| crystal | system | method | remark | infrared intensity per cell for polarization perpendicular to the surface [km/mol] |
|---|---|---|---|---|
| SiO2(101) (α-cristobalite, 4.9 single silanols/nm²) | band of the rock of CH3 bonded to N (the 2nd highest in wavenumber of 3 such; 2 modes per cell) at the reacting site after the step O-SiMe3* + ZrCp(NMe2)3 → O-Zr(C5H5)(NMe2)2* + SiMe3(NMe2) (earlier: SiMe3(NMe2) binds at O-H and loses NMe2 as HNMe2), A_cell = 1.6 nm² | r2SCAN+rVV10 | not checked against measurements; the product may have lower forms | 15 |